H⁺ release from aqueous [Pb(OH)(H2O)4]⁺ with elimination of H2O to form dissolved [Pb(OH)2(H2O)2]; PBE0-D3(BJ)/SMD//B3LYP-D4 with 12 explicit outer waters (remark: the same calculation in ωB97M-V/SMD missed its lab check; the method's mean absolute error on like measurements is 2.2 log units); pKa at 25 °C 8.0
reaction [Ru(C6H5N3)(H2O)5]³⁺ ⇌ [Ru(C6H5N3)(OH)(H2O)4]²⁺ + H⁺ in aqueous solution, ligand, in any protonation state: benzotriazole; r2SCAN-D4/SMD//B3LYP-D4 with no outer waters and a literature proton hydration energy (remark: the same calculation in ωB97M-V/SMD missed its lab check; the method's mean absolute error on like measurements is 4.0 log units); pKa at 25 °C -8.7
acid dissociation [Cd(C6H5N3)(H2O)5]²⁺ ⇌ [Cd(C6H4N3)(H2O)5]⁺ + H⁺ in water, ligand, in any protonation state: benzotriazole; ωB97M-V/C-PCM//B3LYP-D4 with no outer waters and a literature proton hydration energy (remark: the same calculation in ωB97M-V/SMD missed its lab check); pKa at 25 °C 2.5
C3H8NO2⁺ = C3H7NO2 + H⁺ in aqueous solution, ligand, in any protonation state: β-alaninate; ωB97M-V/SMD//B3LYP-D4 with 12 explicit outer waters (remark: the method's mean absolute error on like measurements is 1.1 log units); pKa at 25 °C 2.1; standard Gibbs energy of reaction at 25 °C 12.1 kJ/mol
acid ionization [Cu(C6H4O2)(H2O)2](aq) ⇌ H⁺(aq) + [Cu(C6H4O2)(OH)(H2O)]⁻(aq), ligand, in any protonation state: catecholate; LC-ωPBE-D3(BJ)/SMD//B3LYP-D4 with no outer waters and a literature proton hydration energy (remark: the same calculation in ωB97M-V/SMD missed its lab check; the method's mean absolute error on like measurements is 4.1 log units; a ligand is largely a radical, so the oxidation state is only formal); pKa at 25 °C 7.8
reaction [Ru(H2O)6]³⁺ ⇌ [Ru(OH)(H2O)5]²⁺ + H⁺ in aqueous solution; ωB97M-V/SMD//B3LYP-D4 with no outer waters and a literature proton hydration energy (remark: this method missed its lab check; the method's mean absolute error on like measurements is 4.1 log units); pKa at 25 °C -7.1; standard Gibbs energy of reaction at 25 °C -40.7 kJ/mol
reaction [Fe(C2H3N3)(H2O)5]³⁺ ⇌ [Fe(C2H3N3)(OH)(H2O)4]²⁺ + H⁺ in aqueous solution, ligand, in any protonation state: 1,2,4-triazole; PBE0-D3(BJ)/SMD//B3LYP-D4 with 12 explicit outer waters (remark: the same calculation in ωB97M-V/SMD missed its lab check; the method's mean absolute error on like measurements is 2.2 log units); pKa at 25 °C 1.3
acid dissociation [MnF(H2O)5]²⁺ ⇌ [MnF(OH)(H2O)4]⁺ + H⁺ in water; ωB97M-V/SMD//B3LYP-D4 with no outer waters and a literature proton hydration energy (remark: this method missed its lab check; the method's mean absolute error on like measurements is 4.1 log units); pKa at 25 °C -7.0; standard Gibbs energy of reaction at 25 °C -40.0 kJ/mol
acid ionization [Zr(OH)4(H2O)2](aq) ⇌ H⁺(aq) + [Zr(OH)5(H2O)]⁻(aq); DLPNO-CCSD(T)/CBS//B3LYP-D4 plus ωB97M-V/SMD solvation with no outer waters and a literature proton hydration energy (remark: the same calculation in ωB97M-V/SMD missed its lab check; the method's mean absolute error on like measurements is 4.4 log units); pKa at 25 °C 11.1
the aqueous equilibrium [Cu(H2PO4)(H2O)5]⁺ ⇌ [Cu(HPO4)(H2O)4] + H2O + H⁺, ligand, in any protonation state: phosphate; LC-ωPBE-D3(BJ)/SMD//B3LYP-D4 with no outer waters and a literature proton hydration energy (remark: the same calculation in ωB97M-V/SMD missed its lab check; the method's mean absolute error on like measurements is 4.1 log units); pKa at 25 °C 2.5
acid dissociation [Al(C2HO4)(H2O)4]²⁺ ⇌ [Al(C2O4)(H2O)4]⁺ + H⁺ in water, ligand, in any protonation state: oxalate; r2SCAN-D4/SMD//B3LYP-D4 with no outer waters and a literature proton hydration energy (remark: the same calculation in ωB97M-V/SMD missed its lab check; the method's mean absolute error on like measurements is 4.0 log units); pKa at 25 °C -7.5
ionization of aqueous C7H6O3 to C7H5O3⁻ and H⁺, ligand, in any protonation state: salicylate; PBE0-D3(BJ)/SMD//B3LYP-D4 with 12 explicit outer waters (remark: the method's mean absolute error on like measurements is 1.6 log units); pKa at 25 °C 1.9